the reaction CH3NH* → CH3N* + H* on Ru(10-15) was studied in RPBE//rev-vdW-DF2, where its barrier height from the adsorbed reactant to the transition state equals 1.13 eV.

Within RPBE//rev-vdW-DF2, H2(ads) → 2 H(ads) on Mo(110) covered with 2.7 CH2CHCH2 nm⁻² (1.12 nm² cell) is found to have a barrier height from the adsorbed reactant to the transition state of 0.01 eV, a reverse activation barrier from the separately adsorbed products of 1.00 eV, a saddle-point energy with respect to the gaseous reactant of -0.15 eV and a transition-state energy relative to that on the clean surface, both referenced to the gas phase of -0.02 eV.